lanthanum stannate pyrochlore by GGA-PBEsol -> largest atomic displacement in the electron polaron 0.000 Å
cubic boron arsenide in F-43m, no. 216, carriers: both by a thermal average over PBEsol's bands (fitted to HSE06's, with spin-orbit coupling) -> m*_cond (electrons, HSE06 bands) 0.293 m0, m*h,cond (HSE06 bands) 0.347 m0
YBeSi2 in Cmcm, no. 63 by r²SCAN+rVV10 -> shear modulus 53 GPa, elastic modulus (E) 134 GPa
Li5Cu3Ti4O12 in C2/m by r²SCAN+U -> static εr 23.2
LuCuO2 in R-3m, temperature: 300 by GGA-PBEsol -> phonon thermal conductivity κph in the best heat-conducting direction at 300 K (Boltzmann transport, PBEsol functional) 15.69 W/m-K, average κL at 300 K without isotope scattering (PBEsol, phonon BTE) 13.98 W/m-K, relative contribution of four-phonon processes to the scattering of heat-carrying modes at 300 K, from the Boltzmann transport equation with the PBEsol functional 22.1 %, PBEsol BTE phonon MFP at 50% thermal conductivity accumulation at 300 K 111.4 nm, κ_lat (a axis, 300 K, PBEsol BTE) 12.99 W/m-K, PBEsol phonon thermal conductivity in the b direction at 300 K from Boltzmann transport theory 12.99 W/m-K
MoB3As5 in P3m1, no. 156 by r²SCAN -> computed energy gap 0.49 eV
HfZrN2 in R-3m, no. 166 by r²SCAN -> shear modulus 160 GPa, elastic modulus (E) 400 GPa
Zr2Nb6MoPb in P4/mmm, no. 123 by r²SCAN -> formation enthalpy -0.05 eV/atom
Mn7Fe2S8 in R-3m, no. 166 by r²SCAN -> shear modulus 20 GPa, elastic modulus (E) 52 GPa
CsRbSiO3 in C2/m, (001) surface by r²SCAN -> surface energy per unit area 0.26 J/m^2
PbRe2O8 (lead perrhenate) in P-3, no. 147 by r²SCAN, of the electrons alone, at long wavelengths -> birefringence Δn 0.011, index of refraction (n) 1.808
Cs2KBi in P63/mmc, temperature: 300 by derived from AMSET without the carriers' screening of phonons (r²SCAN's bands fitted to HSE06's, with spin-orbit coupling), and from the phonons' Boltzmann equation (r²SCAN+rVV10) -> p-type zT_max at 600 K with κ_lat extrapolated from 300 K 0.37